According to r²SCAN+U, a V_O× center in double perovskite Sr2NiIrO6 (#14) (Wyckoff 4e, x = 0.21, y = 0.0, z = 0.26, oxygen-rich growth conditions) has a defect formation energy of 3.4 eV.

At the r2SCAN level, the Ca2MgAl2Si3O12 (010) surface (#2) (terminated by 2 O, with MgAlO2 beneath) shows a calculated surface gap of 4.67 eV.

At the r²SCAN+U level, a V_F× center in alpha-MnF4 (16f site at (0.03, 0.36, 0.8), F-rich conditions) shows a change in total magnetization of 1 μ_B.

At the r²SCAN with HSE06 band edges level, Cu vacancy in BaCu2GeS4 (P3121) shows an acceptor ionization energy (−1/0) of 0.10 eV and a (−1/0) charge transition level below the CBM of 2.29 eV.